Computed values

Q: What does r²SCAN give for Sc3In2 in R-3m?
A: The G is 41.3 GPa, the modulus of elasticity in tension is 104 GPa, the Poisson coefficient is 0.25, the density is 5.28 g/cm^3, the incompressibility K is 70.1 GPa and the elastic anisotropy (universal index) is 1.9.

Task: estimate the r2SCAN+rVV10 result for Ra3Mg2As4 in C2/m.
Answer: average QTAIM atomic volume of Ra 32.5 Å³, average QTAIM atomic volume of Mg 7.5 Å³ and average QTAIM atomic volume of As 42.0 Å³

Q: What does r2SCAN+U give for MnPtIrO6 in P-31c, trigonal?
A: The magnitude of the Mn spin magnetic moment with spin-orbit coupling is 3.94 μ_B, the magnitude of the Ir spin magnetic moment with spin-orbit coupling is 0.77 μ_B, the magnitude of the O spin magnetic moment with spin-orbit coupling is 0.16 μ_B and the total spin magnetization with SOC is 2.20 μB per formula unit.

Task: estimate the r²SCAN result for SrCu5Si2 in Immm.
Answer: average QTAIM atomic volume of Sr 17.6 Å³, average QTAIM atomic volume of Cu 14.9 Å³ and average QTAIM atomic volume of Si 16.3 Å³

Task: estimate the HSE06 result for TlIrP2S7 in C2.
Answer: calculated minimum direct band gap 2.81 eV, calculated band gap with SOC 2.40 eV and calculated direct band gap with SOC 2.62 eV

Task: estimate the HSE06 result for HgV4Cl8 in C2/m, monoclinic.
Answer: calculated band-gap energy 3.21 eV

Task: estimate the r²SCAN result for Ce2Ni3BeSi4 in P-4m2, tetragonal.
Answer: formation energy from the elements -0.76 eV atom⁻¹

Q: What does r²SCAN give for Mg5Ga6 in P6_3/mcm, hexagonal?
A: The imaginary part of the dielectric constant due to interband transitions at 0.5 eV is 85, the imaginary part of the dielectric constant due to interband transitions at 0.75 eV is 60, the imaginary part of the dielectric constant due to interband transitions at 1 eV is 45, the imaginary part of the dielectric constant due to interband transitions at 1.25 eV is 38, the imaginary part of the dielectric constant due to interband transitions at 1.5 eV is 39 and the imaginary part of the dielectric constant due to interband transitions at 2 eV is 35.

Task: estimate the r²SCAN result for SrCa3Au in Cm.
Answer: resistivity × MFP, worst axis 37.4 ×10⁻¹⁶ Ω m² and degree of transport spin polarisation 2 %

Q: What does r²SCAN give for the 121Sb Mössbauer spectrum of berthierite (FeSb2S4) in Pnma, orthorhombic?
A: The average Mössbauer isomer shift (IS) referenced to InSb is -5.29 mm/s.

Task: estimate the r²SCAN result for TiTaFe2 in Fm-3m, cubic.
Answer: lightness (L*) 78, a* (CIELAB colour) 2, CIELAB b* 0.00 and C* value in CIELAB color space 2

Task: estimate the r²SCAN result for Pd12Cu6Al in R-3, rhombohedral.
Answer: nearest-neighbour bond length d(Pd–Cu) 2.65 Å, Pd–Pd nearest-neighbor distance 2.66 Å and nearest-neighbour bond length d(Pd–Al) 2.71 Å

Q: What does r²SCAN give for NbPtSi in P-62m, hexagonal?
A: The niobium 4d density of states at the Fermi energy per eV per niobium atom is 1.30, the platinum 5d density of states at the Fermi energy per eV per platinum atom is 0.26 and the silicon 3p density of states at the Fermi energy per eV per silicon atom is 0.071.

Task: estimate the r²SCAN result for Na2MgGaF7 in Imma.
Answer: volume 12.1 Å³ per atom

Task: estimate the r²SCAN result for NaBaBS3 in C2/m.
Answer: B quadrupolar coupling constant CQ (absolute value) 2.36 MHz and position of the highest-frequency peak in the boron NQR spectrum 1.18 MHz

Task: estimate the r²SCAN result for Ni4AlGe3 in Cm, monoclinic.
Answer: free-carrier plasma energy without interband screening 4.94 eV, lowest bare plasma energy over all polarisations 3.73 eV, lowest-energy plasmon 18.50 eV, plasmonic quality factor −ε1/ε2 at 633 nm 0.05, solar absorptivity of the opaque material 43 % and T_vis of a 10 nm film 30 %